Simulation summary

* K2HfO3 (space group #71): HSE06 computed direct band gap 4.62 eV
* BeAl4GeN6 (space group #4): HSEsol computed direct band gap 5.33 eV, computed E_gap with SO coupling 5.33 eV, ρ 3.84 g/cm³, signed distance to the hull of all other phases (positive above) 14 meV atom⁻¹
* LiHoTe2 (space group #227): HSE06 (remark: 4f levels left out) computed direct band gap 1.52 eV, computed E_gap with SO coupling 1.21 eV
* K2Sr3O4 (space group #166): HSE06 computed direct band gap 2.91 eV